| Formula | Symmetry | Functional | Remark | Heat of formation [eV per atom] |
|---|---|---|---|---|
| tetragonal Mg$_4$Sr$_2$Ba$_2$Si$_3$Ge | I4mm, No. 107 | BLYP | doubtful: it includes the strain energy of another functional's geometry | -0.46 |
| hexagonal AlHfZr$_6$ | P-6m2, No. 187 | MACE-MPA-0 (machine-learned potential) | - | -0.10 |